DFT results

According to r2SCAN-L, PdNb2Si2 (space group Immm) (+0.75% uniaxial strain parallel to [100]) has a volume per atom of 15.3 Å3/atom.